DFT results

compound & symmetry & system & functional & result & experiment \\
\hline
La$_{8}$Te (lanthanum telluride) & P$\bar{6}$2m, no. 189 & biaxial ε$_{∥}$ = +1.5%, (11$\bar{2}$0) plane & PBEsol & lattice constant a 9.656 Å; cell parameter along the c axis 3.886 Å; crystal density 6.654 g/cm³; ⟨d$_{NN}$⟩ 3.378 Å; minimum first-shell coordination distance d$_{min}$ of Te 3.225 Å; distance from Te to its farthest first-shell neighbor 3.886 Å & - \\
Pb$_{2}$ZrTiO$_{6}$ (lead zirconium titanium oxide) & Pmm2, no. 25 & - & PBE & lattice constant a 4.066 Å; b 5.776 Å; cell parameter along the c axis 5.943 Å; crystal density 7.727 g/cm³; ⟨d$_{NN}$⟩ 2.050 Å; minimum first-shell coordination distance d$_{min}$ of Pb 2.369 Å & - \\
Hf$_{2}$TiNiSi$_{8}$ (hafnium titanium nickel silicide) & Pm, no. 6 & biaxial ε$_{∥}$ = +3%, (001) plane & PBEsol & lattice constant a 7.168 Å; b 3.671 Å; cell parameter along the c axis 7.373 Å; crystal density 6.219 g/cm³; ⟨d$_{NN}$⟩ 2.444 Å; minimum first-shell coordination distance d$_{min}$ of Ni 2.251 Å & - \\
Ni4AuCuSn2 & Amm2 & - & PBEsol & lattice constant a 4.305 Å; b 5.627 Å; cell parameter along the c axis 8.987 Å; crystal density 11.18 g/cm³; ⟨d$_{NN}$⟩ 2.565 Å; minimum first-shell coordination distance d$_{min}$ of Cu 2.549 Å & - \\
Ge$_{2}$InSbTe$_{5}$ & R3m, no. 160 & - & r2SCAN+rVV10 & lattice constant a 4.223 Å; cell parameter along the c axis 52.44 Å; crystal density 6.272 g/cm³; ⟨d$_{NN}$⟩ 2.903 Å & Ge2InSbTe5 (trigonal, P-3m1): density 6.4356 g/cm³ (X-ray density from lattice parameters) \\
SnReS$_{4}$ (tin rhenium sulfide) & P3m1, no. 156 & - & rev-vdW-DF2 & lattice constant a 3.526 Å; cell parameter along the c axis 11.45 Å; crystal density 5.836 g/cm³; ⟨d$_{NN}$⟩ 2.491 Å; minimum first-shell coordination distance d$_{min}$ of Re 2.430 Å; distance from Re to its farthest first-shell neighbor 2.433 Å & - \\
Sr$_{2}$TiRuO$_{6}$ (strontium titanium ruthenium oxide) & P4/mmm, no. 123 & under 4.5 GPa pressure & r2SCAN & lattice constant a 3.893 Å; cell parameter along the c axis 7.806 Å; crystal density 5.897 g/cm³; ⟨d$_{NN}$⟩ 2.098 Å; minimum first-shell coordination distance d$_{min}$ of O 1.925 Å; distance from O to its farthest first-shell neighbor 1.978 Å & - \\
Hf$_{4}$Zr$_{3}$N$_{7}$ (hafnium zirconium nitride) & R$\bar{3}$m, no. 166 & +0.5% axial strain in the [0001] direction & PBEsol & lattice constant a 3.189 Å; cell parameter along the c axis 55.10 Å; crystal density 11.14 g/cm³; ⟨d$_{NN}$⟩ 2.243 Å; minimum first-shell coordination distance d$_{min}$ of Hf 2.222 Å; distance from Hf to its farthest first-shell neighbor 2.261 Å & - \\
Sr2PbSnO6 & I4/m & at 6 GPa & r2SCAN & lattice constant a 5.685 Å; cell parameter along the c axis 8.370 Å; crystal density 7.331 g/cm³; ⟨d$_{NN}$⟩ 2.150 Å & - \\
TiNbO$_{4}$ (titanium niobium oxide) & I$\bar{4}$m2, no. 119 & biaxial ε$_{∥}$ = +3.6%, (001) plane & PBE & lattice constant a 4.068 Å; cell parameter along the c axis 9.338 Å; crystal density 4.400 g/cm³; ⟨d$_{NN}$⟩ 1.999 Å; minimum first-shell coordination distance d$_{min}$ of O 1.993 Å; distance from O to its farthest first-shell neighbor 2.063 Å & - \\
ordered Si$_{0.5}$Ge$_{0.25}$Sn$_{0.25}$ & R3m, no. 160 & biaxial ε$_{∥}$ = -1.2%, (0001) plane & PBEsol & lattice constant a 4.014 Å; cell parameter along the c axis 20.22 Å; crystal density 4.369 g/cm³; ⟨d$_{NN}$⟩ 2.435 Å; minimum first-shell coordination distance d$_{min}$ of Sn 2.548 Å; distance from Sn to its farthest first-shell neighbor 2.591 Å & - \\
HfTiMo$_{2}$Si$_{8}$ (hafnium titanium molybdenum silicide) & Pm, no. 6 & - & r2SCAN & lattice constant a 7.078 Å; b 3.529 Å; cell parameter along the c axis 7.283 Å; crystal density 6.039 g/cm³; ⟨d$_{NN}$⟩ 2.490 Å; lattice angle β of the conventional cell 103.6 ° & - \\